First-principles data

SrSn₆ (#166), treated as non-magnetic / r²SCAN+rVV10 / formation enthalpy -0.2 eV/atom
W4MnSi3 (I4/mcm) / DFT (r2SCAN) / largest site-resolved magnetic moment 2.69 μ_B / spontaneous magnetization 0.00 T / magnitude of the spin polarization at the Fermi level 0.00 % / ferromagnetic stabilization energy relative to the lowest competing magnetic order -38.5 meV per magnetic atom
Pb₂SnO₄ (#55) / r²SCAN+rVV10 / total magnetic moment per atom 0.0 μ_B/atom
Cr₂Si₅O₁₂ (#65) / r²SCAN+U / mass per unit volume 2.25 g cm⁻³ / energy above the lowest-energy combination of other phases 60 meV per atom
Hf₂VAu (#129) / DFT (r2SCAN) / volume per atom 19 Å³/atom
wurtzite-derived ZnSiN₂ / AFQMC on the volume (with the RPA's size correction) / B_0 (AFQMC) 216 GPa / AFQMC atomic volume 10.36 Å³/atom / relative change in cell volume on going from DFT to auxiliary-field QMC 0.8 %
moganite-type AlPO4 (P2/c) / DFT (r2SCAN) / K_0 23 GPa; vs measured: AlPO4 (berlinite, P3121): bulk modulus 29.3 GPa (single crystal, 298 K, adiabatic)
Mn₄RhSiB₂ (#140) / DFT (r2SCAN) / total magnetic moment per atom 0.0 μ_B/atom
CsRuClO₆ (#2) / DFT (r2SCAN) / formation enthalpy -0.9 eV/atom
NiSbO₃ (#148) / r²SCAN+U / volume per atom 11 Å³/atom
Bi₂FeTe₅ (#12) / r²SCAN+rVV10 / formation enthalpy -0.1 eV/atom
ScFe₂Al₄ (#139) / revTPSS / volume per atom 14 Å³/atom
CoPtGa₂O₆ (#2) / r²SCAN+U / largest site-resolved magnetic moment 2.45 μ_B / spontaneous magnetization 0.00 T / ferromagnetic stabilization energy relative to the lowest competing magnetic order -5 meV per magnetic atom
SiN (P63/mmc) / DFT (r2SCAN) / volume per atom 12 Å³/atom
Mn₃As (#223) / DFT (r2SCAN) / shear elastic modulus 48 GPa / tensile modulus 115 GPa
LiFeSe₂ (#8) / r²SCAN+rVV10 / total magnetic moment per atom 0.0 μ_B/atom